Calculations on a V_Al⁰ center (site 1 of 3) in Ca₂Pt₃CuAl₄ (P4̄m2, No. 115) (30-atom supercell, referenced to the pure elements) with GGA-PBEsol (remark: doubtful: it relaxed to a cell whose proportions differ from the given one's by over 8%) yield a ΔEf of 2.34 eV.
With PET-MAD-S 1.6 (machine-learned potential), we obtain for a V_Pd⁰ center (11-fold site) in YPd₅Si (P4/mmm, No. 123) (28-atom supercell, referenced to the pure elements) a ΔEf of 1.82 eV.